{"formula": "a 5-atom Al cluster on Si(111), with one H on each top Si atom", "case": "lowest form found, unreacted with the surface", "xc": "rev-vdW-DF2", "remark": "the same calculation in r2SCAN+rVV10 missed its lab check; the intact adatom is only metastable; a larger cell may hold a lower, longer shape; rests on an intact structure that is metastable against reacting with the surface; the heaped form may be barely stable, or a saddle", "average adatom–adatom binding energy per atom of the cluster, isolated-adatom reference (positive = attractive) [eV]": 0.98}
{"formula": "3-atom Fe cluster on TiN(111) terminated by a complete O layer at the positions of the next N layer", "case": "lowest-lying isomer found, unreacted with the support", "xc": "r²SCAN+rVV10", "remark": "this method missed its lab check; rests on an intact structure that is metastable against reacting with the surface; an idealized termination", "average adatom–adatom binding energy per atom of the cluster, isolated-adatom reference (positive = attractive) [eV]": 0.02, "energy required to detach a single atom from the cluster onto the bare surface as an isolated adatom [eV]": 0.46, "energy per atom relative to the bulk metal [eV]": 1.95, "cohesive energy per atom of the adsorbed cluster, including its bonding to the surface, vs. free atoms (positive = bound) [eV]": 2.94}
{"formula": "a 6-atom Sb cluster on monolayer 1T-PtSe2", "case": "lowest form found, unreacted with the surface", "xc": "PBEsol", "remark": "the same calculation in r2SCAN+rVV10 missed its lab check; the intact adatom is only metastable; a cluster changed between flat and heaped in this method; the flat form isn't level", "average adatom–adatom binding energy per atom of the cluster, isolated-adatom reference (positive = attractive) [eV]": 1.83, "energy required to detach a single atom from the cluster onto the bare surface as an isolated adatom [eV]": 2.30}
{"formula": "a 4-atom Re cluster on bare TiC(100)", "case": "lowest form found, unreacted with the surface", "xc": "PBEsol", "remark": "the same calculation in r2SCAN+rVV10 missed its lab check", "average adatom–adatom binding energy per atom of the cluster, isolated-adatom reference (positive = attractive) [eV]": 1.48, "energy required to detach a single atom from the cluster onto the bare surface as an isolated adatom [eV]": 3.59, "energy per atom relative to the bulk metal [eV]": 1.80, "cohesive energy per atom of the adsorbed cluster, including its bonding to the surface, vs. free atoms (positive = bound) [eV]": 6.99, "splitting energy into 2-atom + 2-atom adsorbed clusters [eV]": 4.53}
{"formula": "Re_3 cluster adsorbed on Cu(111)", "case": "lowest-lying isomer found, unreacted with the support", "xc": "RPBE", "remark": "the same calculation in r2SCAN+rVV10 missed its lab check", "average adatom–adatom binding energy per atom of the cluster, isolated-adatom reference (positive = attractive) [eV]": 1.92, "energy required to detach a single atom from the cluster onto the bare surface as an isolated adatom [eV]": 3.05, "energy per atom relative to the bulk metal [eV]": 2.84, "cohesive energy per atom of the adsorbed cluster, including its bonding to the surface, vs. free atoms (positive = bound) [eV]": 4.21}
{"formula": "Au_2 cluster on Mo(110) with a 1/2 ML (2×1) O overlayer in threefold hollows", "case": "lowest-lying isomer found, unreacted with the support", "xc": "RPBE", "remark": "the same calculation in r2SCAN+rVV10 missed its lab check", "average adatom–adatom binding energy per atom of the cluster, isolated-adatom reference (positive = attractive) [eV]": 0.05, "energy required to detach a single atom from the cluster onto the bare surface as an isolated adatom [eV]": 0.10, "energy per atom relative to the bulk metal [eV]": 0.18, "cohesive energy per atom of the adsorbed cluster, including its bonding to the surface, vs. free atoms (positive = bound) [eV]": 2.27}
{"formula": "Sb6 cluster adsorbed on clean GaAs(110)", "case": "lowest-lying isomer found, unreacted with the support", "xc": "r²SCAN+rVV10", "remark": "this method missed its lab check", "average adatom–adatom binding energy per atom of the cluster, isolated-adatom reference (positive = attractive) [eV]": 0.96, "energy required to detach a single atom from the cluster onto the bare surface as an isolated adatom [eV]": 1.54, "cohesive energy per atom of the adsorbed cluster, including its bonding to the surface, vs. free atoms (positive = bound) [eV]": 2.87, "splitting energy into 4-atom + 2-atom adsorbed clusters [eV]": 1.29, "splitting energy into 3-atom + 3-atom adsorbed clusters [eV]": 2.01}
{"formula": "Ta4 cluster adsorbed on clean GaN(101̄0)", "case": "lowest-lying isomer found, unreacted with the support", "xc": "HSE06+D3(BJ)//r²SCAN+rVV10", "remark": "the same calculation in r2SCAN+rVV10 missed its lab check; the intact adatom is only metastable; rests on an intact structure that is metastable against reacting with the surface; the flat form isn't level", "average adatom–adatom binding energy per atom of the cluster, isolated-adatom reference (positive = attractive) [eV]": 0.47}